Simulation summary

TiTa (space group Cmmm) was studied in PBEsol, where its volume equals 17.0 Å³/atom.

NiPt7Si8 (space group Pm) was studied in PBEsol (remark: doubtful: it includes the strain energy of another functional's geometry), where its energy of formation equals -0.70 eV/atom.

Within PBE, Pt (space group Fm-3m) is found to have a density of states within about 0.2 eV of the Fermi level of 1.886 states/eV per atom, a mean Fermi velocity of 4.082 10⁵ m/s, a shear modulus (Hill average) of 56.80 GPa, a Young's modulus (Hill average) of 158.2 GPa, an elastic constant C11 of 302.3 GPa and an elastic constant C12 of 216.5 GPa. Experiment gives it a shear modulus of 64.1 GPa, a Young's modulus of 167 GPa (polycrystal, drawn), a C11 of 346.7 GPa (single crystal, 300 K) and a C12 of 250.7 GPa (fcc, 298 K).

Within PBE, MgP2O6 (space group P42/mnm) is found to have a mean electron mass of 0.41 m_e.

Within MACE-MPA-0 (machine-learned potential), ordered Mg0.5Zn0.5S (space group P-4m2) is found to have an elastic constant C44 of 33.09 GPa, a Poisson's ratio (Hill average) of 0.331, a longitudinal speed of sound in a polycrystal of 5.713 km/s, a transverse speed of sound in a polycrystal of 2.874 km/s and an elastic Debye temperature of 344.2 K.

Within SevenNet-0 (machine-learned potential), BaPbZr2O6 (space group Pmm2) (+3% equibiaxial strain in (001), other strain components zero) is found to have an energy relative to the unstrained cell of 25.39 meV/atom and a mean in-plane stress, positive in tension of 8.179 GPa.

AgGaOS (space group P3m1) (at 7.5 GPa) was studied in PBEsol, where its density of states within about 0.2 eV of the Fermi level equals 0.335 states/eV per atom.

Within Stillinger-Weber (force field), ordered HgSe0.25Te0.75 (space group I-42m) is found to have a shear modulus (Hill average) of 15.29 GPa, a Young's modulus (Hill average) of 41.15 GPa, an elastic constant C11 of 59.70 GPa, an elastic constant C12 of 36.79 GPa, an elastic constant C13 of 36.83 GPa and an elastic constant C33 of 59.52 GPa.

Within Stillinger-Weber (force field), Hg5S2Se2Te (space group Imm2) is found to have a bulk modulus of 55 GPa.

Within r2SCAN, MgSiTa2O8 (space group P2) is found to have a volume of 10.1 Å³/atom.

NiSb (space group Fm-3m) was studied in MACE-MPA-0 (machine-learned potential), where its energy relative to the P63/mmc structure equals 286.5 meV/atom.

Mg7Ta (space group Fm-3m) (+3% uniaxial deformation along [001], cell otherwise fixed) was studied in MACE-MPA-0 (machine-learned potential), where its energy relative to the unstrained cell equals 3.626 meV/atom and its uniaxial stress, positive in tension equals 1.802 GPa.